Calculated properties

orthorhombic PrRu2B2 (Fddd) by GGA-PBE (remark: 4f moments left out) => magnetic moment per atom 0.00 μB per atom
MgBe2H6 (C2) by r²SCAN => magnetic moment per atom 0.00 μB per atom
Be2PdS3 (P42/mmc) by r²SCAN => magnetic moment per atom 0.00 μB per atom
cubic TlBe2F5 (P4132) by r²SCAN => magnetic moment per atom 0.00 μB per atom
hexagonal LiMnScSe3 (P6322) by r²SCAN+rVV10 => magnetic moment per atom 0.00 μB per atom
GeAs2 (P-3m1) by r²SCAN => magnetic moment per atom 0.00 μB per atom
rhombohedral K3CuS2 (R-3c) by HSEsol => magnetic moment per atom 0.00 μB per atom
orthorhombic NbS (Pnma) by GGA-PBE => magnetic moment per atom 0.00 μB per atom
monoclinic CsAuTeS2 (C2/c) by r²SCAN+rVV10 => magnetic moment per atom 0.00 μB per atom
LuAM (Lu4Al2O9) by HSE => magnetic moment per atom 0.00 μB per atom
tetragonal InZrF5 (P4mm) by GGA-PBE => magnetic moment per atom 0.00 μB per atom
trigonal Eu2PI2 (P-3m1) by GGA-PBE => magnetic moment per atom 2.60 μB per atom
orthorhombic TiCuGe (Pnma) by GGA-PBE => magnetic moment per atom 0.00 μB per atom
tetragonal CaMnCuGe2 (I-4m2) by GGA-PBE => magnetic moment per atom 0.00 μB per atom
TlCdI3 (R3c) by r²SCAN+rVV10 => magnetic moment per atom 0.00 μB per atom
orthorhombic Cs2Zn3S4 (Ibam) by GGA-PBE => magnetic moment per atom 0.00 μB per atom
orthorhombic Co2Sc3F15 (Amm2) by r²SCAN+U => magnetic moment per atom 0.00 μB per atom
tetragonal KCu2Se2 (I4/mmm) by r²SCAN => magnetic moment per atom 0.00 μB per atom
trigonal YOsI (P-3m1) by r²SCAN+rVV10 => magnetic moment per atom 0.00 μB per atom
triclinic Ag2Mo2O7 by r²SCANh => magnetic moment per atom 0.00 μB per atom
tetragonal RbAgSe2 (P4/mbm) by HSEsol => magnetic moment per atom 0.00 μB per atom
orthorhombic FePO4 (Pnma) by r²SCAN => magnetic moment per atom 0.00 μB per atom
monoclinic LaOI2 (C2/m) by r²SCAN+rVV10 => magnetic moment per atom 0.00 μB per atom
hexagonal Ba2ZnGe3 (P6/mmm) by r²SCAN => magnetic moment per atom 0.00 μB per atom